At the DD-RSH-CAM level, Na substituting for Si in sinoite (Si<sub>2</sub>ON<sub>2</sub>) (remark: this charge state isn't settled) shows a displacement of the Na atom from the lattice site (charge -1) of 2.26 Å.